Simulation summary

Compound & Space group & System & Method & Remark & Result \\
\hline
amorphous oxide of In and Ga in the atomic ratio 1:5 & - & Ga atom (with a share of the trapped electrons; neighbours O at 1.94, 1.95, 1.99 and 2.14 Å; nearest metal Ga at 2.44 Å; 1.71 Å from the defect) at an O vacancy with one H 3.0 Å away (charge -1; as H on metal; the missing O was bonded to 3 Ga; the metals nearest to the vacant site are Ga at 1.4 Å, Ga at 1.7 Å, Ga at 2.2 Å, Ga at 3.5 Å and Ga at 3.5 Å) & r²SCAN ΔSCF & not checked against measurements; a learned potential made the glass; metals trap two of the electrons, and in HSE06 such forms are almost never as stable as charge +1; includes a lasting rearrangement of the glass; without the cell's charged background, about 0.2 eV higher per unit of positive charge & Ga 2p BE shift vs. mean Ga BE of the defect-free film -0.53 eV \\
AlN(10-10), with one NH2 on each top Al and one H on each top N & - & F atom (bonded to W; one of 6 alike) of intact adsorbed WF6, coverage 1.08 per nm² & r²SCAN on r²SCAN+rVV10 geometries & at best metastable, as a reacted form is lower; a bond of the surface opens & Bader charge on F in the ground state -0.62 e; atoms-in-molecules (AIM) charge on F with the core vacancy present and its charge counted 0.04 e; gain in QTAIM electron population of the adsorbate due to the core hole (exaggerates the charge transfer) 0.27; range of initial-state F 1s core-level shifts among like atoms (max − min) 0.43 eV \\
ZrO$_{2}$(-111) (monoclinic), bare then modified, O ⟶ 2 F at 0.8 nm⁻² & - & recoil ejection of ZrF from the surface, ZrF with its bridging ligands kicked collectively along the outward normal, 5 Zr–O + 1 Zr–F + 1 F–Zr bonds to the surface, Zr depth 1.15 Å below the top atom, cell area 1.33 nm², 0 K & r²SCAN molecular dynamics & not checked against measurements; may be off, as the trajectory didn't conserve energy well & estimated asymptotic outward kinetic energy of ZrF$_{2}$O for an initial recoil energy of 21.11 eV 0.33 eV \\
amorphous oxide of In and Ga in the atomic ratio 1:2 & - & O atom (of a hydroxyl; neighbours In at 2.22 Å (which has 6 O), In at 2.24 Å (7 O), In at 2.35 Å (6 O); H at 0.984 Å; 0.98 Å from the defect) at interstitial H (charge +1; as a hydroxyl; nearest metals Ga at 2.4 Å, In at 2.6 Å, In at 2.7 Å, In at 2.9 Å and Ga at 3.1 Å) & HSE06 on r²SCAN geometries & such values missed their lab check; a learned potential made the glass & ¹⁷O quadrupole coupling C_Q (eQV_zz/h) -5.33 MHz; EFG asymmetry parameter η 0.61 \\
In$_{2}$O$_{3}$ (amorphous) & - & In atom (bonded to 6 O; 3.13 Å from the defect) at interstitial H (charge -1; as H on metal; nearest metals In at 1.7 Å, In at 3.1 Å, In at 3.1 Å, In at 3.2 Å and In at 3.5 Å) & r2SCAN meta-GGA & not checked against measurements; a learned potential made the glass; usually not the lowest form at this charge; includes a lasting rearrangement of the glass; without the cell's charged background, about 0.2 eV higher per unit of positive charge; with the core hole its sign may differ & initial-state In 1s core-level shift (CLS) from the mean In binding energy in the defect-free film 0.14 eV; initial-state ΔBE(In 1s) vs. the same atom without the defect 0.24 eV \\
intermediate of the gas-phase ligand exchange ScCp2Cl + AlCl3 → ScCpCl2 + AlCpCl2 & - & singlet, with both the reactant and the product bonds & ωB97X-D3(BJ) & - & Al–C distance (bond formed in the reaction) 2.04 angstrom; Mayer bond order of the Al–C bond formed in the reaction 0.91 \\
bixbyite O$_{3}$Y$_{2}$ & - & complex of a substitutional hafnium impurity at the yttrium site and a substitutional zirconium impurity at the yttrium site, charge +1, spin 1/2, on the Y site with 6 O at a mean 2.28 Å and the Y site with 6 O at a mean 2.28 Å, about C1 symmetry, nucleus: Hf with 6 O at 2.09 to 2.13 Å, part of the defect, 4.04 Å from the atom with the most spin & DD-PBE0 on HSE06 geometries & hardly checked against measurements for such a metal; the isotropic part lacks core polarization & ¹⁷⁷Hf isotropic hyperfine parameter a$_{iso}$ 16.6 MHz; ¹⁷⁷Hf dipolar HFC A$_{dip}$ (A∥ = A$_{iso}$ + 2A_dip) 0.29 MHz \\
baddeleyite-type HfO$_{2}$ & - & complex of a substitutional niobium impurity at the hafnium site and a substitutional scandium impurity at the hafnium site, ground-state configuration in each charge state & HSE06 hybrid DFT & not checked against measurements & (0/+) charge transition level above the VBM 0.38 eV; d(E$_{T}$ − E$_{V}$)/dp, +1/0 level -5 meV/GPa; d(E$_{C}$ − E$_{T}$)/dp, +1/0 level 5 meV/GPa \\
hexagonal La$_{2}$O$_{3}$ & - & substitutional carbon impurity at the oxygen site, N↑ − N↓ equivalent to 0 μB at q = +6 and 1 μB at q = +5, higher-lying local minimum at q = +5 & HISS & it has rearranged away from the named sites; one charge is never the lowest (negative U); an unsure charge correction & mass-weighted displacement ΔQ between charge states +6 and +5 6.94 amu^½ Å; largest single-atom relaxation between charge states +6 and +5 0.72 angstrom \\
Hf in place of one Si atom 5.1 Å below the Si-terminated C49-TiSi2(021) surface & - & axes a < c < b & rev-vdW-DF2 & this method missed its lab check on pure metals; the real surface would probably be partly covered by its own adatoms & reaction energy ΔE for host + Hf(s) → Hf-substituted host + Si(s) 1.89 eV \\
α-cristobalite SiO$_{2}$(101) surface with 4.9 single silanols/nm² & - & etch step (*NH)SiF(CH3)2 + HF(g) + NH3(g) → *NH2 + NH3(g) + SiF2(CH3)2(g) (HF breaking the last Si-N back bond, with NH3 as the proton's relay), in-plane cell area of 1.63 nm² & transition-state theory on r²SCAN+rVV10 & this method missed its lab check on barriers; a higher saddle may lie on the way; a proton is already shared or passed in the adsorbed state; the products lie above the transition state & log10 of the elementary-step rate constant in s⁻¹ from the adsorbed state at T = 25 °C 2.9; log10 of the elementary-step rate constant in s⁻¹ from the adsorbed state at T = 250 °C 7.6; log10 of the elementary-step rate constant in s⁻¹ from the adsorbed state at T = 600 °C 10.1 \\
single Co atom adsorbed on the Ti(0001) surface at a biaxial tensile strain of 3% & - & - & transition-state theory on RPBE with PBEsol's prefactor & not checked against measurements; the adatom is metastable, as it's lower once it enters or rearranges the surface; functionals disagree on its spin & hopping rate per path in the easiest direction at 25 °C 1.1e+09 s⁻¹; hopping rate per path in the easiest direction at 100 °C 5.3e+09 s⁻¹; hopping rate per path in the easiest direction at 250 °C 3.3e+10 s⁻¹; hopping rate per path in the easiest direction at 400 °C 9.2e+10 s⁻¹ \\
h-BN & - & complex of a substitutional carbon impurity at the boron site and a vacancy on the boron sublattice, at the measured lattice, charge -1, spin 1/2, about Cs symmetry, nucleus: B with 3 N at 1.38 to 1.47 Å, 2.86 Å from the atom with the most spin & r²SCAN on HSE06 geometries & - & C$_{Q}$(¹¹B) 3.64 MHz; spin density integrated over the atom's Voronoi cell -0.006 electrons \\
initially bare anatase TiO2(001), after replacing 5.5 O per nm² by 2 Br each & - & 1.28 nm² cell & r²SCAN+rVV10 & a rebuilt layer, which a real surface needn't reach; the starting surface has a lower form & mean Bader charge on the unmodified surface, lifted Ti bonded to 3 added Br 2.29 e; mean Bader charge after the modification, lifted surface Ti bonded to 3 Br of the added atoms 1.99 e; average length of the intact Ti–O back bonds before surface modification (lifted surface Ti bonded to 3 added Br) 1.839 angstrom; average length of the intact Ti–O back bonds after surface modification (lifted surface Ti bonded to 3 added Br) 1.790 angstrom \\
bare TiN(100) & - & C atom (bonded to 3 H and F) of intact adsorbed CH3F, coverage 0.86 per nm² & RPBE ΔSCF on r²SCAN+rVV10 geometries & not checked against measurements; the hole is probably overscreened in this small cell & vacuum-referenced C 1s BE shift (adsorbate-free substrate's work function added) from the gas-phase CH$_{3}$F value for C with bonds to 3 H and F -2.92 eV \\
Si & - & complex of a substitutional sulfur impurity and oxygen at an interstitial site, ground-state configuration in each charge state & HSE06 hybrid DFT & a charge isn't stable at this strain & charge transition level ε(+2/+1) relative to the VBM at -2% biaxial strain in the (001) plane, most favorable defect orientation 0.371 eV \\
hexagonal GaN (P63mc) in which Sn substitutes for 1.39% of the N (dopant concentration 6.1×10²⁰ cm⁻³) & - & periodically repeated neutral dopants, lattice constants fixed at the undoped r2SCAN values, no SOC & LAK on r²SCAN geometries & not checked against measurements; one dopant per cell can't show mixed charge states & number of free carriers per dopant atom in the host bands 0.00 \\
Al & Fm-3m, no. 225 & H_i-N_i defect pair, 108-site cell, pair separation 2.30 Å, 2 common host neighbours, H with 4 and N with 4 Al neighbours & PBEsol on rescaled r²SCAN geometries & not checked against measurements & binding energy (positive for attraction) 0.131 eV \\
amorphous Al$_{2}$O$_{3}$ bearing 7.2 OH groups per square nanometer & - & C atom (bonded to 3 H and C; 5.2 Å above the adsorbate-free surface's top heavy atom; one of 3 alike) of intact adsorbed Hf(NEtMe)4, at a coverage of 0.45/nm² & r²SCAN ΔSCF on r²SCAN+rVV10 geometries & its lab check passed, but had no case like this; one small patch, and a learned potential made the glass; the surface is metastable, as it has a lower form; at best metastable, as a reacted form is lower & C 1s core-level binding energy (CLBE, from the surface's pre-adsorption vacuum level, aligned to one measured peak) 290.11 eV \\
amorphous phase of GeSe & - & reaction Ge-Ge + H2S → Ge-SH + H-Ge of one molecule with one Ge-Ge bond, at one 2.5 Å bond picked for a low product and as typical, with the attacked Ge bonded to 3 Se and 1 Ge, and the leaving Ge to 4 Ge at angles of 82°, 107° and 112° to the bond, in the product & r²SCAN+rVV10 & a learned potential made the glass & distance between the attacked and leaving Ge atoms 3.81 angstrom; interatomic distance from the attacked Ge center to the S of the reacting molecule 2.19 angstrom; r(S_mol···H_transferred) 4.55 angstrom; Ge(leaving)–H(transferred) distance 1.56 angstrom \\
O$_{3}$W & P2$_{1}$/c, no. 14 & substitutional iridium impurity at the tungsten site & HSE06 hybrid DFT & a further charge may be stable & lowest stable charge state q -3 e \\
Ni$_{2}$Si & Pnma, no. 62 & molybdenum at an interstitial site & optB86b-vdW on r²SCAN geometries & not checked against measurements; it pushes an atom of Ni off its site & solution energy of Mo relative to bulk Mo 3.62 eV \\
surface reaction NH$_{3}$* → NH$_{2}$* + H* over Mo(110) in the presence of 1.7 adsorbed acac groups per nm² & - & 1.75 nm² cell, acac: acetylacetonate & harmonic transition-state theory on RPBE//rev-vdW-DF2 & the search may have missed a lower arrangement of the layer; any barrier to entering the layer is left out & log10 of the unblocked reaction probability per gas-surface encounter at 300 °C (no blocking by the layer) -7.4 \\
amorphous In-Ga-Zn oxide (In:Ga:Zn = 2:1:3) & - & O atom (bonded to 2 In and 1 Ga; to 1 In, 1 Ga and 1 Zn without the defect; 1.61 Å from the defect) at interstitial H (charge -1; as a hydroxyl; nearest metals Zn at 2.5 Å, Ga at 2.7 Å, Zn at 2.7 Å, In at 2.9 Å and In at 2.9 Å) & LAK on r²SCAN geometries & such values missed their lab check; a learned potential made the glass; it may ionize in a larger cell; metals trap two of the electrons, and in HSE06 such forms are almost never as stable as charge +1; includes a lasting rearrangement of the glass & ¹⁷O quadrupole coupling C_Q (eQV_zz/h) -3.37 MHz \\